Computed values

Task: estimate the r2SCAN+rVV10 result for a shorted capacitor of polar (Pca21) Hf0.5Zr0.5O2 (001) between Nb-ended NbN(111) electrodes (8 cation planes thick, ordered alloy, rock-salt NbN strained to fit the film, abrupt single-domain model, polarization counted from cubic fluorite, polarized from bottom to top, with one O moved from the film's outermost layer into the electrode at the bottom interface, one per 79 Å², neutral cell) (remark: not checked against measurements; an electrode reconstructed; the defect may be spread over several sites).
Answer: ΔN_e (Bader, defect to bottom electrode's own atoms) 0.15, defect-to-top-electrode electron transfer (Bader, electrode atoms only) 0.01, AIM charge of the moved O -1.34 e and d_pen of the moved O past the electrode's first metal plane 1.42 angstrom